formula; symmetry; functional; formation energy [eV/atom]
TaSn3Se8; P-3m1; rev-vdW-DF2; -0.41